DFT results

DFT (r2SCAN) run on Al4 Fe1 Mn3 (P4/mmm) (remark: doubtful: it relaxed to a cell whose proportions differ from the given one's by over 8%) finished: B_0 = 106 GPa
vdW-DF-cx run on Nb1 Ni1 Ti2 (P4/mmm) finished: electronic DOS in a window of about ±0.2 eV centered on the Fermi energy = 1.046 states/eV per atom, Fermi-surface average of v_F = 3.138 10⁵ m/s
DFT (r2SCAN) run on Hf1 Hg3 N6 Ti2 (C2/m) finished: average volume per atom = 13.7 Å³/atom
DFT (r2SCAN) run on N2 Se1 Ti2 (P-3m1) finished: electronic DOS in a window of about ±0.2 eV centered on the Fermi energy = 0.122 states/eV per atom
DFT (r2SCAN) run on Na2 Ni1 O4 Zn1 (P2/m), +2.4% uniaxial strain along [100], other dimensions held finished: mean NN distance = 2.047 angstrom, shortest Ni–X distance (X in the first shell) = 1.928 angstrom, longest Ni–X distance (X = first-shell neighbor) = 1.929 angstrom
DFT (PBEsol) run on Zr2TiNiSi4 (Pm) finished: elastic Debye temperature θ_D = 354.1 K
PET-MAD-S 1.6 (machine-learned potential) run on Al1 In1 O6 Y2 (Cm), -3% biaxial strain in the (100) plane, other dimensions held (remark: without LO-TO splitting) finished: top zone-centre optical mode = 805 cm^-1
DFT (r2SCAN) run on MnTl12 (Im-3) finished: B_0 = 32 GPa
DFT (r2SCAN) run on Cd1 F6 Zr1 (Fm-3m) finished: crystallographic density D_x = 3.480 g/cm^3, mean NN distance = 2.039 angstrom, cell parameter a = 8.464 angstrom, average of the 6 shortest interatomic distances from the Zr site = 2.013 angstrom
DFT (r2SCAN) run on Bi1 Er2 N2 (I4/mmm) finished: ΔE_f = -1.01 eV per atom
r²SCAN+rVV10 run on In1 S1 (Fmm2) finished: ΔE_f = -0.75 eV per atom; vs observed: In1 S1 (Pnnm): formation enthalpy = -0.7157 eV/atom (298.15 K)
DFT (r2SCAN) run on Mg1 Pb1 S1 Se1 (R3m) finished: crystallographic density D_x = 6.054 g/cm^3, mean NN distance = 2.783 angstrom, cell parameter a = 4.010 angstrom, lattice parameter c = 20.24 angstrom, average of the 6 shortest interatomic distances from the Mg site = 2.729 angstrom